First-principles data

We ran r2SCAN on Mg2Ir4In2B in I4/mmm and found that its reflectivity (450 nm) is 40 %, its reflectivity (550 nm) is 50 %, its reflectivity (633 nm) is 51 % and its reflectivity (650 nm) is 51 %.
We ran r2SCAN on Li2MnSbSe4 in P2/m and found that its ρλ along the worst axis is 50.7 ×10⁻¹⁶ Ω m² and its spin polarization of the current is 40 %.
When Ca2NiRuSi2 in P-4m2 is calculated with r2SCAN, the nearest-neighbour Ni–Si distance is 2.37 Å, the nearest-neighbour Ru–Si distance is 2.37 Å and the nearest-neighbour Ca–Si distance is 3.04 Å.
When K2MgPd2O6 in C2/m is calculated with r2SCAN, the energy above the convex hull is 0.0 meV/atom, the cohesive energy is 4.00 eV atom⁻¹ and the density ρ is 4.61 g/cm3.
We ran r2SCAN on MnAg2Au5 in I4/mmm and found that its size of the spin moment per manganese atom with spin-orbit interaction included is 4.35 μB.
We ran r2SCAN+rVV10 on RbLi(NH2)2 in Pnma and found that its C44 is 16.6 GPa, its C55 is 20.6 GPa and its C66 is 14.2 GPa.
When Zr5N2 in C2/c is calculated with r2SCAN, the N(EF) is 0.58 per eV per atom.
When MnCr2Se4 in C2/m is calculated with r2SCAN, the electron DOS effective mass is 4.3 m_0, the conduction-band effective DOS at room temperature is 2.3e+20 cm⁻³, the ΔE to next CB (same spin) is 0.12 eV, the mh* is 0.73 m_0, the effective hole mass for density of states calculations is 0.87 m_0 and the NV (300 K) is 2e+19 cm⁻³.
When MgRh2Sn in P4/mmm is calculated with r2SCAN, the perceptual lightness L* is 76, the CIELAB red-green coordinate a* is 0.00, the b* coordinate in CIELAB colour space is 0.00 and the colour coordinate C* (CIELAB) is 0.00.
We ran r2SCAN on PdSn in P63/mmc and found that its mean Bader atomic volume of palladium is 19.7 Å³ and its mean Bader atomic volume of tin is 20.5 Å³.
We ran r2SCAN on Zn3AsP in P21/m and found that its volume is 19.4 Å³ per atom.
We ran r2SCAN on Sr3In2F12 in P4/mbm and found that its G-modulus is 22.8 GPa, its Young modulus is 62.0 GPa, its Poisson ratio is 0.36, its density ρ is 5.27 g/cm3, its bulk modulus is 73.5 GPa and its universal anisotropy index A^U is 2.0.
When CeFeW3O12 in P-1 is calculated with r2SCAN+U, the nearest-neighbour W–O distance is 1.71 Å, the nearest-neighbour Fe–O distance is 1.93 Å and the nearest-neighbour Ce–O distance is 2.34 Å.
When La5Ge3C in P63/mcm is calculated with r2SCAN, the ΔHf is -0.73 eV atom⁻¹.
When BaSrPb2Br8 in Pmmm is calculated with r2SCAN+rVV10, the 5p orbital population per Ba atom (occupied states) is 6.0, the normalized first moment of the occupied Ba 5p projected density of states about the VBM is -11.16 eV, the 6s orbital population per Pb atom (occupied states) is 2.0, the normalized first moment of the occupied Pb 6s projected density of states about the VBM is -6.42 eV, the 6p orbital population per Pb atom (occupied states) is 1.3 and the 4p orbital population per Br atom (occupied states) is 5.6.
When ZrFeGa5 in P4/mmm is calculated with r2SCAN, the total magnetic moment per atom is 0.00 μB per atom.